First-principles data

At the r²SCAN+rVV10 level, one NH3 molecule in amorphous hydrogenated carbon (a-C:H) containing 36 at.% hydrogen (C96H54 model) (at one cell's lowest site, centred 2.31 Å from the nearest atom of the undisturbed glass, closest contact H to H 2.04 Å, at rest) (remark: the glass is a bond-switching model; for the intact gas, which may also react with the glass) shows a harmonic vibrational frequency of the guest's 7th highest mode with the glass atoms frozen of 400 1/cm, a harmonic vibrational frequency of the guest's 8th highest mode with the glass atoms frozen of 330 1/cm, a harmonic vibrational frequency of the guest's 9th highest mode with the glass atoms frozen of 230 1/cm, a harmonic vibrational frequency of the guest's 10th highest mode with the glass atoms frozen of 190 1/cm, a harmonic vibrational frequency of the guest's 11th highest mode with the glass atoms frozen of 150 1/cm and a harmonic vibrational frequency of the guest's 12th highest mode with the glass atoms frozen of 90 1/cm.
According to r²SCAN+rVV10, one CH4 molecule in a-SiC:H (42 at.% H, Si40C44H60) (at one cell's bottleneck, centred 1.52 Å from the nearest atom of the undisturbed glass, closest contact H to H 1.77 Å, at the transition state) (remark: the glass is a bond-switching model; a lower path may be missing) has a harmonic vibrational frequency of the guest's 13th highest mode with the glass atoms frozen of 290 1/cm and a harmonic vibrational frequency of the guest's 14th highest mode with the glass atoms frozen of 230 1/cm.
According to r²SCAN+rVV10, one CH4 molecule in OSG (SiCOH) with one methyl group per Si atom (modeled as Si22C22O33H66) (at one cell's bottleneck, centred 1.67 Å from the nearest atom of the undisturbed glass, closest contact H to H 2.10 Å, at the transition state) (remark: the glass is a bond-switching model) has a harmonic vibrational frequency of the guest's 13th highest mode with the glass atoms frozen of 160 1/cm and a harmonic vibrational frequency of the guest's 14th highest mode with the glass atoms frozen of 120 1/cm.
At the r²SCAN+rVV10 level, one He atom in vitreous SiO2 (at one cell's bottleneck, in a ring of 9 Si and 9 O atoms, centred 2.63 Å from the nearest atom of the undisturbed glass, closest contact He to O 2.66 Å, at the transition state) (remark: a learned potential made the glass) shows a highest harmonic normal-mode frequency of the gas species with the glass network fixed of 240 1/cm and a 2nd highest harmonic frequency of the guest (host atoms fixed) of 80 1/cm.
At the r²SCAN+rVV10 level, one triplet O2 molecule in hydrogenated a-SiCN containing 39 atom % H (Si36N22C28H54 supercell) (at one cell's lowest site, centred 2.89 Å from the nearest atom of the undisturbed glass, closest contact O to H 2.73 Å, at rest) (remark: the glass is a bond-switching model; the search can miss sites where the gas takes an electron or reacts) shows a highest harmonic normal-mode frequency of the gas species with the glass network fixed of 1620 1/cm, a 2nd highest harmonic frequency of the guest (host atoms fixed) of 60 1/cm, a 3rd highest harmonic eigenfrequency of the guest with the glass immobilised of 50 1/cm, a harmonic vibrational frequency of the guest's 4th highest mode with the glass atoms frozen of 40 1/cm and a harmonic vibrational frequency of the guest's 5th highest mode with the glass atoms frozen of 40 1/cm.
According to r²SCAN+rVV10, one CO2 molecule in porous organosilicate glass (SiCOH) with a CH3:Si ratio of 2:3 (Si27C18O45H54 model) (at one cell's lowest site, centred 2.64 Å from the nearest atom of the undisturbed glass, closest contact O to H 2.58 Å, at rest) (remark: the glass is a bond-switching model) has a harmonic vibrational frequency of the guest's 7th highest mode with the glass atoms frozen of 80 1/cm, a harmonic vibrational frequency of the guest's 8th highest mode with the glass atoms frozen of 50 1/cm and a harmonic vibrational frequency of the guest's 9th highest mode with the glass atoms frozen of 50 1/cm.
According to r²SCAN+rVV10, one Kr atom in non-crystalline silicon oxycarbide containing 9 atom % C but no H (simulation cell Si42C10O64) (at one cell's lowest site, centred 3.49 Å from the nearest atom of the undisturbed glass, closest contact Kr to O 3.49 Å, at rest) (remark: the glass is a bond-switching model) has a highest harmonic normal-mode frequency of the gas species with the glass network fixed of 50 1/cm, a 2nd highest harmonic frequency of the guest (host atoms fixed) of 30 1/cm and a 3rd highest harmonic eigenfrequency of the guest with the glass immobilised of 20 1/cm.
At the r²SCAN+rVV10 level, one CO molecule in phosphosilicate glass with one P to eight Si (modelled as Si32P4O74) (at one cell's bottleneck, centred 2.21 Å from the nearest atom of the undisturbed glass, closest contact O to O 2.53 Å, at the transition state) (remark: the glass is a bond-switching model) shows a highest harmonic normal-mode frequency of the gas species with the glass network fixed of 2170 1/cm, a 2nd highest harmonic frequency of the guest (host atoms fixed) of 280 1/cm, a 3rd highest harmonic eigenfrequency of the guest with the glass immobilised of 240 1/cm, a harmonic vibrational frequency of the guest's 4th highest mode with the glass atoms frozen of 180 1/cm and a harmonic vibrational frequency of the guest's 5th highest mode with the glass atoms frozen of 150 1/cm.
At the r²SCAN+rVV10 level, one Cl2 molecule in fluorosilicate glass (SiOF) with 7% F (modelled as Si36F8O68) (at one cell's bottleneck, in a ring of 8 Si and 8 O atoms, centred 2.44 Å from the nearest atom of the undisturbed glass, closest contact Cl to O 2.84 Å, at the transition state) (remark: the glass is a bond-switching model) shows a highest harmonic normal-mode frequency of the gas species with the glass network fixed of 560 1/cm, a 2nd highest harmonic frequency of the guest (host atoms fixed) of 210 1/cm, a 3rd highest harmonic eigenfrequency of the guest with the glass immobilised of 200 1/cm, a harmonic vibrational frequency of the guest's 4th highest mode with the glass atoms frozen of 150 1/cm and a harmonic vibrational frequency of the guest's 5th highest mode with the glass atoms frozen of 80 1/cm.